Formula; Symmetry; Functional; Remark; Result
Pb₄SSe₂Te; R3m; PET-MAD-S 1.6 (machine-learned potential); -; volume 30.2 A^3/atom
SnSi₂O₆; C222; r²SCAN; -; reciprocal of the direction-averaged inverse hole effective mass 1.955 mₑ
CsK₃S₂; P-4m2; r²SCAN; without LO-TO splitting; highest optical phonon frequency at Γ 184 cm-1
Ta₂Au₂C; R-3m; HSE06; -; frequency of the lowest Γ-point optical mode (negative values denote imaginary frequencies) 60.03 cm-1